Simulation summary

## AgPS(100) surface (Pnma), d$_{slab}$ = 11.8 Å
GGA-PBEsol results
surface energy per unit area: 0.3 J/m2

## B$_{2}$Co$_{5}$Fe (P2$_{1}$)
r²SCAN results
Fe–neighbour distance averaged over the 2 closest atoms: 2.100 Å
Co–neighbour distance averaged over the 2 closest atoms: 2.038 Å

## Mg3Zr4 (P63/m), neutral Zr vacancy (next to 3 Mg and 9 Zr), 28-atom cell, Zr-rich
revTPSS results
remark: doubtful: it includes the strain energy of another functional's geometry
E$_{f}$: 2.7 eV

## AsFHfO$_{4}$ (C2/m), neutral Va$_{\mathrm{As}}$, calculated in a cell of 28 atoms
B3LYP results
calculated largest energy gap near the Fermi level: 3.128 eV
calculated gap between the highest occupied and lowest unoccupied levels: 3.128 eV
net magnetic moment of the simulation cell (spin only): 1 μ_B
largest local magnetic moment (spin contribution): 0.834 μ_B

## Ba2EuTaO6 (I4/m), S substituting for O (6-fold site), 1 in 18
GGA-PBEsol results
N(E) within ~0.4 eV of E$_{F}$: 0.661 states/eV per atom
spin polarization near E$_{F}$: 99.58 %
net magnetic moment of the simulation cell (spin only): 18 μ_B
largest local magnetic moment (spin contribution): 6.065 μ_B

## FePt2Ni2 (R3m), (11-20) surface, 6.6 Å film
optB88-vdW results
total magnetic moment per atom: 1.0 Bohr magnetons per atom

## YFBr2, Te substituting for Br in a sheet, 1 in 18
r2SCAN+rVV10 results
conduction band minimum below the vacuum level: 5.5 eV

## Cu$_{4}$NiPt$_{4}$(001) surface (I4/mmm), d$_{slab}$ = 7.3 Å
HSE results
remark: doubtful: it includes the strain energy of another functional's geometry
surface energy per unit area: 1.8 J/m2

## Ti3Nb3Ge4 (Amm2), neutral Ge vacancy (site 2 of 3), 40-atom cell
r²SCAN results
average outward relaxation of the first-neighbor shell around the defect: -0.020 Å
maximum displacement of a host atom from its unrelaxed position: 0.164 Å

## ordered Sn$_{0.25}$Ge$_{0.75}$S$_{0.5}$Se$_{0.5}$ (R3m), neutral Va$_{\mathrm{Ge}}$ (site 2 of 3), 32-atom supercell, referenced to the pure elements
GGA-PBEsol results
E$_{f}$: 0.5 eV

## AsRhTi(110) surface (F-43m), d$_{slab}$ = 6.2 Å
N12-SX results
VBM depth below vacuum: 4.0 eV

## Ru$_{4}$V$_{3}$Zn (R-3m)
PET-OMat-S (machine-learned potential) results
lowest optical phonon frequency at Γ (imaginary shown as negative): 127.0 cm-1